{"formula": "orthorhombic Mg₄Zn₃O₇", "sg": "Imm2", "case": "N-for-O substitution (site 4 of 7), 2.86% N", "xc": "vdW-DF2", "net spin moment of the cell [μB]": 0.999, "largest spin moment on one atom [μB]": 0.304}
{"formula": "orthorhombic MgZn₂S₃", "sg": "Cmc2₁", "case": "neutral Zn vacancy, 48-atom cell", "xc": "r2SCAN+D4", "net spin moment of the cell [μB]": 1.972, "largest spin moment on one atom [μB]": 0.282}
{"formula": "tetragonal strontium titanium trioxide", "sg": "I4/mcm", "case": "vanadium-for-Sr substitution, 1 in 8", "xc": "DFT-PBEsol", "net spin moment of the cell [μB]": 3}
{"formula": "hexagonal chromium disilicide", "case": "Cu-for-Si substitution, 1 in 18", "xc": "DFT (LDA)", "remark": "doubtful: the moment doesn't fit the electron count, so bands are partly filled on this k-mesh", "net spin moment of the cell [μB]": 1.79, "largest spin moment on one atom [μB]": 0.295}
{"formula": "monoclinic CaC₂N₂S₂", "sg": "C2/c", "case": "Y-for-Ca substitution, 25% Y", "xc": "DFT-PBEsol", "remark": "doubtful", "net spin moment of the cell [μB]": 0.333, "largest spin moment on one atom [μB]": 0.048}
{"formula": "HgTe", "sg": "P3221", "case": "Co substituting for Hg, 8.33% Co", "xc": "MS0", "net spin moment of the cell [μB]": 2.997, "largest spin moment on one atom [μB]": 2.239}
{"formula": "rhombohedral NaInSe₂", "sg": "R3̄m", "case": "Hg-for-In substitution, 1 in 7", "xc": "LDA (VWN)", "remark": "doubtful: the moment doesn't fit the electron count, so bands are partly filled on this k-mesh", "net spin moment of the cell [μB]": 0.599, "largest spin moment on one atom [μB]": 0.052}
{"formula": "ScSe2", "case": "Zr substituting for Sc in a sheet, 1 in 12", "xc": "r2SCAN+D3(BJ)", "net spin moment of the cell [μB]": 1, "largest spin moment on one atom [μB]": 0.356}